crystal & symmetry & case & functional & remark & result \\
\hline
ordered Mg$_{0.5}$Zn$_{0.5}$O & Cmmm, #65 & $\mathrm{F_{O}}$ center (site 3 of 4), substitution level 1/12 & r2SCAN meta-GGA & - & lattice parameter a 4.241 Å; b lattice parameter 12.99 Å; unit-cell parameter c 4.288 Å; average nearest-neighbor distance at the 6-coordinate dopant site 2.247 Å; atomic volume change ΔΩ/Ω$_{0}$ 3.444 % \\
ordered InP$_{0.5}$As$_{0.25}$Sb$_{0.25}$ & P-4m2, #115 & $\mathrm{Si_{Sb}}$ center, substitution level 1/4 & HSE06 hybrid DFT & - & computed energy gap between occupied and unoccupied states 0.000 eV \\
HfTiPd4Al2 & P-6m2 & Ga substituting for Al, 1 in 8 & PET-OMat-S (machine-learned potential) & - & substitution energy E$_{sub}$ 0.3 eV \\
MnRhSi & Pnma, #62 & $\mathrm{Ir_{Rh}}$ center, substitution level 1/8 & MACE-MPA-0 (machine-learned potential) & - & substitution energy E$_{sub}$ 0.1 eV \\
TaMoS3Se & R3m & As substituting for Se, 1 in 4 & r²SCAN+D3(BJ) & - & density of states N(E) averaged over approximately E$_{F}$ ± 0.4 eV 0.526 states/eV per atom \\
ordered Hg$_{0.5}$Zn$_{0.5}$S$_{0.75}$Te$_{0.25}$ (11-20) surface & P3m1, #156 & thickness t = 4.0 Å & MACE-MPA-0 (machine-learned potential) & - & surface formation energy 0.1 J m⁻² \\
USb$_{2}$O$_{6}$ & C2/m, #12 & - & r²SCAN+D3(BJ) & - & mean interlayer spacing ⟨d⟩ 4.940 Å \\
K4Au4Se7S & Imm2 & - & SCAN & - & computed E$_{g}$ 1.2 eV \\
L12 TiAl3 & Pm-3m & Hf substituting for Ti, 1 in 8 & HSE06 hybrid DFT & - & substitution energy E$_{sub}$ 0.1 eV \\
Nb$_{4}$V$_{2}$Mo$_{3}$ (0001) surface & P-3m1, #164 & thickness t = 16.3 Å & MS-B86bl & doubtful: it includes the strain energy of another functional's geometry & surface formation energy 3.0 J m⁻² \\
ordered Hf$_{0.5}$Zr$_{0.25}$Ti$_{0.25}$Si$_{2}$ & C222, #21 & - & DFT (PBEsol) & - & density of states N(E) averaged over approximately E$_{F}$ ± 0.4 eV 0.341 states/eV per atom \\
Ru$_{2}$CoNi$_{3}$ & P3m1, #156 & - & DFT (PBEsol) & without LO-TO splitting & highest Γ-point phonon frequency 295 cm^-1 \\
FePt$_{4}$Pd & - & slab model of the (101) surface, ca. 11 Å thick, outermost platinum exchanged for cobalt & HSE06 hybrid DFT & - & electron work function 4.2 eV \\
Sc$_{5}$Bi$_{4}$Te (100) surface & I4/m, #87 & thickness t = 9.3 Å & r2SCAN meta-GGA & - & electron work function 3.9 eV \\
Ti3N & R-3c & neutral Ti interstitial, 32-atom cell, Ti-rich & PET-MAD-S 1.6 (machine-learned potential) & - & defect formation energy 4.2 eV \\
K$_{2}$Cd$_{2}$STe$_{2}$ & C2/m, #12 & $\mathrm{Se_{S}}$ center, substitution level 1/4 & r²SCAN+D3(BJ)-ATM & - & substitution energy E$_{sub}$ 0.3 eV \\
Ti$_{4}$C$_{3}$N & Pm-3m, #221 & - & SCAN & - & density of states N(E) averaged over approximately E$_{F}$ ± 0.4 eV 0.234 states/eV per atom \\
Y$_{3}$InS (100) surface & Cmcm, #63 & thickness t = 5.8 Å & HSE06 hybrid DFT & - & electron work function 2.9 eV \\
Ba3WO6 & P21/c & - & PET-OMat-S (machine-learned potential) & - & incompressibility 93 GPa \\
Hf5Fe2Au & I4/mcm & neutral Fe-on-Au antisite, 32-atom cell & r2SCAN meta-GGA & - & mean outward relaxation of the nearest neighbours around the defect -0.100 Å; maximum host-atom displacement 0.102 Å \\
Mg$_{5}$VRh$_{6}$ (010) surface & Cmmm, #65 & thickness t = 19.4 Å & r2SCAN meta-GGA & - & density of states N(E) averaged over approximately E$_{F}$ ± 0.2 eV 0.428 states/eV per atom \\
HfWN & P3m1, #156 & $\mathrm{V_{Hf}}^{×}$ center, 27-atom supercell, referenced to the pure elements & DFT (PBEsol) & - & defect formation energy 3.3 eV \\
Mg$_{3}$SSe$_{2}$ (010) surface & Cc, #9 & thickness t = 6.2 Å & DFT (PBEsol) & - & surface formation energy 0.6 J m⁻² \\
NiGeP$_{3}$ (010) surface & Cc, #9 & thickness t = 5.3 Å & PBEsol+DMFT & - & largest lasting magnetic moment of any d shell in the paramagnetic regime 0.084 μ_B; largest unscreened (instantaneous) d-shell local moment 0.969 μ_B; ratio of the quasiparticle effective mass to the band mass 1.112 \\